Simulation summary

Q: What does evGW0@r2SCAN give for BaLaNiSbO6 [No. 8] (at 2 GPa)?
A: The calculated band gap is 4.6 eV.

Task: estimate the GW (G₀W₀@r2SCAN) result for ordered Cd0.4Hg0.2Zn0.4Te [No. 119] (on the lattice of Mg2HgZn2Te5).
Answer: calculated band gap 1.6 eV